Computed values

At the LAK on r2SCAN geometries level, an O atom (bonded to 2 In, 1 Ga and 1 Zn; 2.88 Å from the defect) at interstitial H (charge -1; as H on metal; nearest metals Ga at 1.5 Å, Zn at 2.3 Å, Ga at 2.5 Å, Ga at 2.9 Å and Zn at 3.0 Å) in glassy InGaZnO$_{4}$ (remark: such values missed their lab check; a learned potential made the glass; the structure isn't a minimum in HSE06; usually not the lowest form at this charge) shows a ¹⁷O NMR quadrupolar coupling parameter C_Q of 2.74 MHz.